Q: What does HSE give for Ti$_2$InC MAX phase (-2.25% strain along the [0001] axis, no transverse cell relaxation)?
A: The density of states within about 0.2 eV of the Fermi energy is 0.220 states/eV per atom, the E(ε) − E(0) is 6.958 meV atom⁻¹ and the uniaxial stress (tension positive) is -6.731 GPa.

Task: estimate the HSE result for SnPb$_5$Si$_2$ (space group Amm2, no. 38).
Answer: density of states within about 0.2 eV of the Fermi energy 0.140 states/eV per atom

Q: What does WC give for V$_2$RhSi$_2$ (space group P4/mbm, no. 127) (at the lattice parameters of Ti$_2$RhSi$_2$)?
A: The density of states within about 0.2 eV of the Fermi energy is 0.816 states/eV per atom, the DOS spin polarization near E$_F$ is 34.48 % and the highest spin moment of any atom is 1.129 μ_B.

Q: What does LDA (VWN) give for PdNiGe (space group P4/nmm, no. 129)?
A: The density of states within about 0.2 eV of the Fermi energy is 0.170 states/eV per atom.

Q: What does LDA give for Ta$_4$Zr$_2$C$_3$ (space group P31m, no. 157)?
A: The density of states within about 0.2 eV of the Fermi energy is 0.775 states/eV per atom.

Q: What does optB86b-vdW give for NiCuAl (space group Imm2, no. 44)?
A: The density of states within about 0.2 eV of the Fermi energy is 0.463 states/eV per atom and the Fermi-surface average of v$_F$ is 6.297 10⁵ m/s.

Task: estimate the GGA-PBEsol result for RuPtAl$_2$ (space group P4/mmm, no. 123).
Answer: density of states within about 0.2 eV of the Fermi energy 0.173 states/eV per atom, Fermi-surface average of v$_F$ 7.471 10⁵ m/s, VRH shear modulus G 112.8 GPa, isotropic Young's modulus in the Voigt–Reuss–Hill (VRH) scheme 288.5 GPa, direction-averaged Drude plasma frequency 4.831 eV and intraband plasma frequency ω$_p$ (E ∥ ab) 4.714 eV

Q: What does optB88-vdW give for Ir3InAl2 (space group P4/mmm) (on the lattice of Ni3InAl2)?
A: The density of states within about 0.2 eV of the Fermi energy is 0.249 states/eV per atom.